Computed values

1. SiCl4 adsorbed on Co/Si-terminated CoSi(100): detailed balance with unit sticking on optB88-vdW//rev-vdW-DF2 (remark: the same calculation in rev-vdW-DF2 missed its lab check on binding energies) log10(kd/s⁻¹) for desorption at 200 °C 9.0, log10(kd/s⁻¹) for desorption at 300 °C 10.1, log10(kd/s⁻¹) for desorption at 400 °C 10.9
2. reaction Al(CH3)2(Cp)* → Al(CH3)2* + (Cp)* on Al-terminated Al3Ta(110): optB88-vdW//rev-vdW-DF2 (remark: the same calculation in rev-vdW-DF2 missed its lab check; the barrier may be far too high, as the path may not begin at the reactant's lowest pose) reaction barrier measured from the adsorbed reactant 0.37 eV, saddle-point energy with respect to the gaseous reactant -1.10 eV
3. wurtzite-type Al₀.₆₇Sc₀.₃₃N with yttrium substituted on 8.33% of the cation sites, (0001) film at -1% biaxial strain, one quasi-random Al28Sc16Y4N48 cell, single domain: r²SCAN+rVV10 (remark: not checked against measurements) piezoelectric coefficient e33 2.28 C m⁻², piezoelectric coefficient e31 -0.73 C m⁻², piezoelectric coefficient e15 -0.36 C m⁻², e31,f -2.13 C m⁻²
4. gas-phase dissociative electron attachment e⁻ + TaCl5(thf) → TaCl4(thf)⁻ + Cl, thf: tetrahydrofuran: PBE0-D3(BJ)//ωB97X-D3(BJ) (remark: not checked against measurements) thermochemical reaction threshold ΔE(0 K) 2.37 eV